Simulation summary

Mg2HfNbO6 [P4/mmm, No. 123] was studied in DFT (PBE), where its density of states at the Fermi level equals 0.239 states/eV per atom. gamma′-Ni4N was studied in PW91, where its density of states at the Fermi level equals 1.590 states/eV per atom. Within r2SCAN+rVV10, Nb2AlNi [Pmm2, No. 25] (at 8 gigapascals) is found to have a density of states at the Fermi level of 0.869 states/eV per atom and a mean Fermi speed of 2.775 10⁵ m/s. Within SCAN, Hf4Al2CO [P-3m1, No. 164] is found to have a density of states at the Fermi level of 0.411 states/eV per atom. SiC [P-6m2, No. 187] was studied in rev-vdW-DF2, where its density of states at the Fermi level equals 0.285 states/eV per atom and its mean Fermi speed equals 10.66 10⁵ m/s. WTiO4 [Cmmm, No. 65] (-1% (010) biaxial strain) was studied in r2SCAN meta-GGA, where its density of states at the Fermi level equals 0.588 states/eV per atom. SiGe [Fm-3m] was studied in DFT (PBE), where its density of states at the Fermi level equals 0.466 states/eV per atom and its mean Fermi speed equals 13.82 10⁵ m/s. TiMoS4 [P-6m2, No. 187] (at 4 gigapascals) was studied in optB88-vdW, where its density of states at the Fermi level equals 0.301 states/eV per atom. Within PW91, Mg6LaPt [Amm2, No. 38] (at 1.5 gigapascals) (remark: doubtful) is found to have a density of states at the Fermi level of 0.649 states/eV per atom. Within DFT (PBEsol), a two-dimensional (2D) nanosheet of MnFeCl4 is found to have a density of states at the Fermi level of 0.923 states/eV per atom, a spin polarisation of the electronic states near the Fermi level of -100 % and a largest local spin magnetic moment μ_spin of 4.288 μ_B. PbGe [F-43m, No. 216] (at 4.5 gigapascals) was studied in DFT (PBEsol), where its density of states at the Fermi level equals 0.138 states/eV per atom. Within revPBE, Zn2AsI [P-6m2, No. 187] is found to have a density of states at the Fermi level of 0.188 states/eV per atom and a mean Fermi speed of 4.951 10⁵ m/s.